Simulation summary

B₅PAs₃Sb (R3m), +3% biaxial strain in the (10-10) plane, other dimensions held / r2SCAN meta-GGA / total energy per atom referenced to zero strain: 26.80 meV/atom / avg. in-plane stress (+ = tension): 9.520 GPa
CsMg₃CdP₃ (Pmm2), on the lattice of CsMg3CdAs3 / r2SCAN meta-GGA / bulk elastic modulus: 24 GPa
Sn₂MgO₃ (Pmn2₁), +1% biaxial strain in the (001) plane / r2SCAN meta-GGA / threshold energy for strong absorption (10 per micrometer): 2.161 eV / power reflection coefficient at 589 nm: 24.54 % / index of refraction at 589 nm: 2.897 / k (589 nm): 0.411 / index of refraction at 193 nm: 1.724 / k (193 nm): 1.046
Pb3HgSTe3 (R3m) / r2SCAN meta-GGA (remark: doubtful: the gap is so narrow that the bands may be inverted) / electron effective mass m*: 0.19 m_e
Cr₂AuSe₄ (Fd3̄m), spins parallel / DFT-LDA / magnetic moment per atom: 0.75 μB/atom
Cr2Rh3Cu (P4/mmm) / SevenNet-0 (machine-learned potential) / Voigt–Reuss–Hill shear modulus: 39.54 GPa / isotropic Young's modulus in the Voigt–Reuss–Hill (VRH) scheme: 111.9 GPa / elastic stiffness constant C11: 274.8 GPa / elastic stiffness constant C12: 167.3 GPa / elastic stiffness constant C13: 216.2 GPa / elastic stiffness constant C33: 234.7 GPa
ordered Mg₀.₈Zn₀.₂S₀.₂Se₀.₈ (P1) / HSE06 hybrid DFT / electron effective mass m*: 0.20 m_e
CoNiP (P4/nmm) / OFR2 (remark: doubtful: the average over energy may be far from the value at the Fermi level itself, and can even change the other way) / N(E) within ~0.2 eV of EF: 0.195 states/eV per atom
brannerite-type ZnV₂O₆ (C2/m), -1% uniaxial strain along [001] / DFT (PBEsol) / harmonic average of the effective mass of holes over crystal directions: 1.219 m_e
Ca₂Fe₂Pb₂C (C2/m), -4.5% biaxial strain in the (001) plane / r2SCAN meta-GGA / N(E) within ~0.2 eV of EF: 0.573 states/eV per atom / total energy per atom referenced to zero strain: 28.43 meV/atom / avg. in-plane stress (+ = tension): -4.815 GPa
BaMgAu (P4/nmm) / mBEEF / ΔHf: -0.67 eV/atom
TlInSn₂Bi₂ (P1) / DFT (PBEsol) / atomic volume: 28.4 Å^3/atom
ordered In₀.₅Al₀.₅Se (R3̄m) / SevenNet-0 (machine-learned potential) / atomic volume: 23.7 Å^3/atom
ordered Mg₀.₂₅Cd₀.₂₅Zn₀.₂₅Hg₀.₂₅Te (Pmm2), -1% uniaxial strain along [010] / r2SCAN meta-GGA / computed Eg: 1.03 eV
Au2InBi2 (P21/m), -0.8% biaxial strain in the (100) plane / DFT (PBEsol) / atomic volume: 25.5 Å^3/atom
AgHgSI (Pmma), +2.4% biaxial strain in the (001) plane / HSE06 hybrid DFT / electron effective mass m*: 0.26 m_e
Ta2V4FeIr (Pm), +1% uniaxial strain along [010] / r2SCAN meta-GGA / N(E) within ~0.2 eV of EF: 0.633 states/eV per atom / total energy per atom referenced to zero strain: 1.841 meV/atom / applied uniaxial stress (σ > 0 for tension): 3.893 GPa
ordered Ga₀.₃₇₅Al₀.₆₂₅As (P1) / PET-MAD-S 1.6 (machine-learned potential) / atomic volume: 22.9 Å^3/atom
Pt4NiHg (P4/mmm) / DFT-LDA (remark: without LO-TO splitting) / highest Γ-point phonon frequency: 252 cm^-1
UCuGa (P-62m) / DFT (PBEsol) / lowest zone-centre optic mode frequency (negative when imaginary): 46.27 cm^-1
WCr2PtC (P4/mmm), +1% biaxial strain in the (001) plane / DFT (PBEsol) / atomic volume: 12.3 Å^3/atom
HgAsP (I2₁2₁2₁) / PET-OMat-S (machine-learned potential) / ΔHf: 0.09 eV/atom
ordered AlP₀.₂As₀.₈ (R3̄m), +3.6% uniaxial strain along [0001] / GFN1-xTB (tight binding) / total energy per atom referenced to zero strain: 3.953 meV/atom / applied uniaxial stress (σ > 0 for tension): 2.205 GPa
Zr₂AgNi₃In₂ (P4̄m2), +3% uniaxial strain along [001] / SOGGA11 / atomic volume: 17.6 Å^3/atom